Computed values

transition-state theory on rev-vdW-DF2//r2SCAN+rVV10 run on bare Cu(111), isopropoxodimethylaluminium adsorbed on a full inhibitor layer of acetylacetone (enol) (bound by Hacac → C5H7O2* + ½ H2; 2.7 per nm²), 1.48 nm² cell (remark: not checked against measurements; the inhibitors move aside, over an unknown barrier; with estimated vibrations) finished: log10 k_des (k_des in s⁻¹) for desorption of the intact molecule at 150 °C = 5.5, log10 k_des (k_des in s⁻¹) for desorption of the intact molecule at 250 °C = 8.1, log10 k_des (k_des in s⁻¹) for desorption of the intact molecule at 350 °C = 9.8
transition-state theory on rev-vdW-DF2//r2SCAN+rVV10 run on (101) surface of α-cristobalite SiO2 with an areal chlorine density of 4.9 nm⁻², bis(cyclopentadienyl)ruthenium adsorbed, supercell area of 1.63 nm² (remark: not checked against measurements) finished: log10 k_des (k_des in s⁻¹) for desorption of the intact molecule at 150 °C = 12.6
transition-state theory on optB88-vdW//r2SCAN+rVV10 run on a-Ta2O5:OH (4.7 per nm²) with O-Ru(dmpd)* from the O-H* + Ru(dmpd)2 → O-Ru(dmpd)* + Hdmpd step, H2 adsorbed, supercell area of 1.27 nm² (remark: not checked against measurements; one patch of a glass that a learned potential made; the precursor's own reaction is doubtful; the reference surface relaxed to a lower form; the slab has a lower form) finished: log10 k_des (k_des in s⁻¹) for desorption of the intact molecule at 150 °C = 12.7
transition-state theory on ωB97M-V//r2SCAN+rVV10 run on OH-terminated amorphous HfO2 (6.7 OH nm⁻²), HfI4 adsorbed on a full inhibitor layer of (dimethylamino)trimethylsilane (bound by SiMe3(NMe2) + H* → SiC3H9* + C2H7N; 2.5 per nm²), less one molecule per cell,, supercell area of 1.19 nm² (remark: not checked against measurements; it binds more strongly between the inhibitors; one patch of a glass that a learned potential made; with estimated vibrations) finished: log10 k_des (k_des in s⁻¹) for desorption of the intact molecule at 150 °C = -4.1, log10 k_des (k_des in s⁻¹) for desorption of the intact molecule at 250 °C = 0.2, log10 k_des (k_des in s⁻¹) for desorption of the intact molecule at 350 °C = 3.2
transition-state theory on optB88-vdW//r2SCAN+rVV10 run on clean (100) surface of TiN, (1,3-cyclohexadiene)(p-cymene)ruthenium adsorbed on a full inhibitor layer of butanethiol (bound by BuSH → C4H9S* + ½ H2; 5.6 per nm²), less one molecule per cell,, supercell area of 1.78 nm² (remark: not checked against measurements; the reference layer relaxed to a lower form; with estimated vibrations) finished: log10 k_des (k_des in s⁻¹) for desorption of the intact molecule at 150 °C = 9.0, log10 k_des (k_des in s⁻¹) for desorption of the intact molecule at 250 °C = 11.0, log10 k_des (k_des in s⁻¹) for desorption of the intact molecule at 350 °C = 12.2
transition-state theory on HSE06-D3(BJ)//r2SCAN+rVV10 run on hydroxylated wurtzite ZnO(0001) (5.6 bridging OH/nm²), tetrakis(dimethylamido)hafnium adsorbed on a full inhibitor layer of aniline (bound by aniline + OH* → C6H6N* + H2O; 4.9 per nm²), less one molecule per cell,, supercell area of 1.44 nm² (remark: not checked against measurements; the polar slab has an unscreened field; with estimated vibrations) finished: log10 k_des (k_des in s⁻¹) for desorption of the intact molecule at 150 °C = 11.5, log10 k_des (k_des in s⁻¹) for desorption of the intact molecule at 250 °C = 12.9
transition-state theory on rev-vdW-DF2//r2SCAN+rVV10 run on clean (110) facet of Mo, H2 adsorbed on a full inhibitor layer of N,N-dimethylaniline (bound by PhNMe2 → C8H10N* + ½ H2; 2.0 per nm²), supercell area of 1.54 nm² (remark: r2SCAN+rVV10 missed its lab check on layers' densities and losses) finished: log10 k_des (k_des in s⁻¹) for desorption of the intact molecule at 150 °C = 12.5, log10 k_des (k_des in s⁻¹) for desorption of the intact molecule at 250 °C = 12.5, log10 k_des (k_des in s⁻¹) for desorption of the intact molecule at 350 °C = 12.4, log10 k_des (k_des in s⁻¹) for desorption of the intact molecule at 450 °C = 12.3
transition-state theory on HSE06-D3(BJ)//r2SCAN+rVV10 run on Si(110), with one H on each top Si atom, HfCl4 adsorbed, 1.25 nm² cell (remark: not checked against measurements) finished: log10 k_des (k_des in s⁻¹) for desorption of the intact molecule at 150 °C = 11.1, log10 k_des (k_des in s⁻¹) for desorption of the intact molecule at 250 °C = 12.1, log10 k_des (k_des in s⁻¹) for desorption of the intact molecule at 350 °C = 12.7, log10 k_des (k_des in s⁻¹) for desorption of the intact molecule at 450 °C = 13.1
transition-state theory on r2SCAN+rVV10 run on bare C54-phase TiSi2(001), H2O adsorbed on a full inhibitor layer of 3-hexyne (bound by hexyne → C6H9* + H*; 2.6 per nm²), supercell area of 1.57 nm² (remark: this method missed its lab check on layers' densities and losses; the slab has a lower form) finished: log10 k_des (k_des in s⁻¹) for desorption of the intact molecule at 150 °C = 12.7
transition-state theory on HSE06-D3(BJ)//r2SCAN+rVV10 run on β-Si3N4(0001) slab with surface densities of 6.0 nm⁻² for Cl and 6.0 nm⁻² for NH, MoCl5 adsorbed, supercell area of 1.50 nm² (remark: not checked against measurements) finished: log10 k_des (k_des in s⁻¹) for desorption of the intact molecule at 150 °C = 11.7, log10 k_des (k_des in s⁻¹) for desorption of the intact molecule at 250 °C = 12.6
transition-state theory on r2SCAN+rVV10 run on clean (0001) facet of Ru, tetrakis(dimethylamido)hafnium adsorbed on a full inhibitor layer of butyltrihydroxysilane (bound by Si(nBu)(OH)3 → SiC4H11O3* + ½ H2; 5.1 per nm²), less one molecule per cell,, supercell area of 1.57 nm² (remark: not checked against measurements; the reference layer relaxed to a lower form; with estimated vibrations) finished: log10 k_des (k_des in s⁻¹) for desorption of the intact molecule at 150 °C = 12.9
transition-state theory on optB88-vdW//r2SCAN+rVV10 run on clean (110) facet of W, (cyclopentadienyl)trimethoxohafnium adsorbed on a full inhibitor layer of butanethiol (bound by BuSH → C4H9S* + ½ H2; 6.1 per nm²), supercell area of 1.48 nm² (remark: not checked against measurements; with estimated vibrations) finished: log10 k_des (k_des in s⁻¹) for desorption of the intact molecule at 150 °C = 12.6
transition-state theory on optB88-vdW//r2SCAN+rVV10 run on H-covered Si0.5Ge0.5(100)-(2×1) in which both atoms of every dimer carry one H each, SiH3Cl adsorbed, supercell area of 1.22 nm² (remark: not checked against measurements; one random arrangement of the alloy) finished: log10 k_des (k_des in s⁻¹) for desorption of the intact molecule at 150 °C = 12.3, log10 k_des (k_des in s⁻¹) for desorption of the intact molecule at 250 °C = 12.9
transition-state theory on optB88-vdW//r2SCAN+rVV10 run on AlN(0001), with NH2 on three in four of the top Al atoms and NH3 on the rest, carrying the product of Mo(C6H6)2 → Mo(C6H6)* + C6H6, H2 adsorbed, supercell area of 1.00 nm² (remark: not checked against measurements; the polar slab has an unscreened field; the precursor's own reaction is doubtful) finished: log10 k_des (k_des in s⁻¹) for desorption of the intact molecule at 150 °C = 11.3, log10 k_des (k_des in s⁻¹) for desorption of the intact molecule at 250 °C = 11.3, log10 k_des (k_des in s⁻¹) for desorption of the intact molecule at 350 °C = 11.3, log10 k_des (k_des in s⁻¹) for desorption of the intact molecule at 450 °C = 11.3
transition-state theory on HSE06-D3(BJ)//r2SCAN+rVV10 run on Cu2O(100) with 5.6 bridging OH per nm² (a model of copper's native oxide), carrying the product of O-H* + RuCpEt(CO)2 → O-RuEt(CO)2* + CpH, H2 adsorbed, supercell area of 1.43 nm² (remark: not checked against measurements; the precursor's own reaction is doubtful) finished: log10 k_des (k_des in s⁻¹) for desorption of the intact molecule at 150 °C = 12.9, log10 k_des (k_des in s⁻¹) for desorption of the intact molecule at 250 °C = 12.9, log10 k_des (k_des in s⁻¹) for desorption of the intact molecule at 350 °C = 12.9, log10 k_des (k_des in s⁻¹) for desorption of the intact molecule at 450 °C = 12.8
transition-state theory on HSE06-D3(BJ)//r2SCAN+rVV10 run on hydroxylated monoclinic ZrO2(-111) with 4.5 bridging OH nm⁻², HfCl4 adsorbed on a full inhibitor layer of acetylacetone (enol) (bound by Hacac + OH* → C5H7O2* + H2O; 3.0 per nm²), less one molecule per cell,, supercell area of 1.33 nm² (remark: not checked against measurements; the reference layer relaxed to a lower form; with estimated vibrations) finished: log10 k_des (k_des in s⁻¹) for desorption of the intact molecule at 150 °C = -8.2, log10 k_des (k_des in s⁻¹) for desorption of the intact molecule at 250 °C = -2.9, log10 k_des (k_des in s⁻¹) for desorption of the intact molecule at 350 °C = 0.6